{"formula": "Te4Se5", "sg": "P1", "case": "P1 order with 89% unlike pairs", "xc": "DFT (PBE)", "remark": "doubtful: it includes the strain energy of another functional's geometry", "heat of formation [eV atom⁻¹]": 0.01}